When HfPd8 (space group I4/mmm) is calculated with the Boltzmann equation for a metal (r2SCAN, scaled by Ziman's formula, with PBEsol's spin-orbit correction), the phonon-limited resistivity at 77 K by Ziman's formula in r2SCAN, with any correction for spin-orbit coupling is 1.68 μΩ cm.
We ran HSE on trigonal Zn$_{2}$SrP$_{2}$ (space group P-3m1) (temperature: 300) and found that its lattice thermal conductivity in its best direction at 300 K by the Boltzmann equation in HSE06 is 8.50 W/(m K), its mean lattice thermal conductivity with one isotope of each element at 300 K by the Boltzmann equation in HSE06 is 8.11 W/(m K), its share of the heat-carrying phonons' scattering that is by four-phonon collisions at 300 K by the Boltzmann equation in HSE06 is 9.7 %, its free path beyond which half of the heat is carried at 300 K by the Boltzmann equation in HSE06 is 50.1 nm, its lattice thermal conductivity along a at 300 K by the Boltzmann equation in HSE06 is 8.50 W/(m K) and its lattice thermal conductivity along b at 300 K by the Boltzmann equation in HSE06 is 8.50 W/(m K).
We ran r2SCAN+rVV10 on orthorhombic PtBa$_{4}$ (space group Cmmm) and found that its density is 4.71 g/cm³, its energy above competing phases is -4 meV/atom, its cohesive energy is 3.44 eV/atom and its states at Fermi level is 0.65 per eV per atom.
When hexagonal boron nitride (space group P6$_{3}$/mmc) is calculated with HSE, the calculated band gap is 4.76 eV. In the lab, it shows a band gap of 6.5 eV (hexagonal, approximate).
When MgZn2-type Cd$_{2}$Ca is calculated with r²SCAN, the density is 5.89 g/cm³, the energy above competing phases is -43 meV/atom, the cohesive energy is 1.78 eV/atom and the states at Fermi level is 0.42 per eV per atom.
When orthorhombic PtGeP$_{2}$ (space group Pbcn) is calculated with r2SCANh, the volume is 16.9 Å³/atom.
We ran HSE on monoclinic Zn$_{3}$Te$_{2}$Se (space group Cc) and found that its calculated least direct gap is 2.23 eV.
We ran r²SCAN on PrZn2 (space group Imma) (remark: 4f moments left out) and found that its net magnetic moment is 0.00 μB/atom.